{"compound": "TaVO4", "space_group": "I4_1md, no. 109", "system": "start: HSE06", "method": "DFT (HSE06)", "band gap of the HSE06 run from which G0W0 starts [eV]": 2.76}
{"compound": "VMo2O6", "space_group": "P4_2/mnm, no. 136", "system": "start: HSE06", "method": "DFT (HSE06)", "band gap of the HSE06 run from which G0W0 starts [eV]": 0.73}